Calculations on the Σ7 (321)[-111] symmetric tilt grain boundary in bcc Mo (0 K tensile test along the boundary normal without Poisson contraction, 30-site bicrystal, smallest width 2.7 Å, boundary separation 13 Å, cutoff energy 450 eV, strain referenced to the pristine bicrystal length, tensile positive) with DFT (r2SCAN) yield a normal stress at 0% elongation of 0.0 GPa, a normal stress at 3% elongation of 9.7 GPa, a normal stress at 6% elongation of 17.5 GPa, a normal stress at 9% elongation of 23.4 GPa and a normal stress at 9.75% elongation of 24.6 GPa.

Calculations on the Σ9 (114)[1-10] symmetric tilt grain boundary in bcc W (0 K tensile test along the boundary normal without Poisson contraction, 34-site bicrystal, smallest width 4.5 Å, boundary separation 13 Å, cutoff energy 450 eV, strain referenced to the pristine bicrystal length, tensile positive) with DFT (PBEsol) (remark: not fully relaxed) yield a normal stress at 15% elongation of 23.0 GPa.

Calculations on the Σ3 (111)[1-10] symmetric tilt grain boundary in fcc Cu (0 K tensile test along the boundary normal without Poisson contraction, 12-site bicrystal, smallest width 2.5 Å, boundary separation 12 Å, cutoff energy 450 eV, strain referenced to the pristine bicrystal length, tensile positive) with DFT (r2SCAN) yield a normal stress at 18% elongation of 24.5 GPa and a normal stress at 18.75% elongation of 24.7 GPa.